- amorphous In3GaZn2O8 capped with amorphous Al2O3, Ga atom (bonded to 4 O at 1.81 to 1.90 Å; 2.5 Å from the defect's centre; 3.3 Å into the amorphous In3GaZn2O8 from the interface) at an O vacancy (charge +2; 2.8 Å into the amorphous In3GaZn2O8 from the interface) in a stack: hybrid DFT (HSE06) (remark: one small model of the interface; includes a wider rearrangement of the stack; atoms move off their sites) ground-state IAO charge of Ga 1.06 e
- HfO2 on GaAs(110), Ga atom (bonded to 1 H at 1.56 Å and 3 As at 2.47 to 2.48 Å; 1.0 Å into the GaAs from the interface) in a stack: hybrid DFT (HSE06) (remark: one small model of the interface) ground-state IAO charge of Ga 0.05 e
- SiO2 on GaN(1-100), Ga atom (bonded to 1 O at 1.81 Å and 3 N at 1.96 to 1.99 Å; 0.6 Å into the GaN from the interface) in a stack: hybrid DFT (HSE06) (remark: one small model of the interface) ground-state IAO charge of Ga 0.96 e
- amorphous Al2O3 on β-Ga2O3(-201), Ga atom (bonded to 4 O at 1.83 to 1.92 Å; 0.4 Å into the β-Ga2O3 from the interface) in a stack: hybrid DFT (HSE06) (remark: one small model of the interface; the glass has partly ordered) ground-state IAO charge of Ga 1.16 e